GeSi2N4 (space group Imma) by DFT (r2SCAN) -> calculated largest energy gap near the Fermi level 2.458 eV, calculated gap between the highest occupied and lowest unoccupied levels 2.458 eV
Cd4HgSe2Te3 (space group Imm2), neutral Hg-on-Cd antisite (site 2 of 4), 30-atom cell, from the pure elements by PET-OMat-S (machine-learned potential) -> E_form 0.7 eV
hexagonal Sc₂In (space group P6₃/mmc, No. 194) by DFT (PBE) (remark: doubtful) -> DOS within ~0.4 eV of E_F 1.138 states/eV per atom
tetragonal Li₂BaSrF₆ (space group P4/mmm, No. 123), cadmium replacing lithium, 25% Cd-doped by DFT (PBE) -> calculated largest energy gap near the Fermi level 3.079 eV, calculated gap between the highest occupied and lowest unoccupied levels 0.069 eV
AuIn, thin (110)-oriented layer, thickness ≈ 8 Å, Ni substituted for the outermost Au by DFT (PBE) -> work function Φ 4.3 eV
monoclinic Y₂TaNbO₈ (space group C2, No. 5), zirconium replacing yttrium (site 2 of 2), 1 out of 4 by DFT (r2SCAN) (remark: doubtful: it includes the strain energy of another functional's geometry) -> energy of substitution 2.0 eV
HfTi3NbN5 (space group Imm2) by MACE-MPA-0 (machine-learned potential) -> G_Hill 127.6 GPa, modulus of elasticity (Hill average) 328.4 GPa, ν_VRH 0.287, aggregate compressional wave velocity V_P 7.400 km/s, polycrystalline transverse sound velocity 4.047 km/s, Debye temperature from elastic wave velocities 616.8 K
ZrNi, thin (010)-oriented layer, thickness ≈ 10 Å, Ti substituted for the outermost Zr by DFT (PBE) -> work function Φ 4.0 eV
Ti₂InN MAX phase, sulfur replacing nitrogen, 1 out of 8 by DFT (PBEsol) -> DOS within ~0.4 eV of E_F 0.540 states/eV per atom
monoclinic WMoS₃Se (space group Cm, No. 8), atomically thin sheet, 1-layer by r2SCAN+D3(BJ) (remark: doubtful) -> EA 4.2 eV
TiNbAl6 (space group Cmmm), V substituting for Nb, 1 in 4 by DFT (PBE) -> DOS within ~0.4 eV of E_F 0.343 states/eV per atom
monoclinic NaOH, (010) surface plane, slab thickness = 8.4 Å by HSE06@PBE -> calculated minimum direct band gap 4.307 eV
monoclinic Mg₅CdO₆ (space group C2/m, No. 12), neutral magnesium vacancy (site 2 of 3), 36-atom supercell, referenced to the pure elements by LAK (remark: doubtful: it includes the strain energy of another functional's geometry) -> E_form 8.2 eV
orthorhombic BaFe₂OS₂ (space group Pmmn, No. 59), (100) surface plane, slab thickness = 7.7 Å by DFT (PBEsol) -> DOS within ~0.2 eV of E_F 0.487 states/eV per atom, max. atomic spin moment m_s 2.664 μ_B
monoclinic ZrTiSeS₅ (space group Pm, No. 6), atomically thin sheet, 1-layer by PBE+D3(BJ) -> cleavage energy 0.4 J/m2
monoclinic Zr₂Sn₂SSe₇ (space group Cm, No. 8), atomically thin sheet, thickness of 2 layers by r2SCAN+rVV10 -> DOS within ~0.2 eV of E_F 0.128 states/eV per atom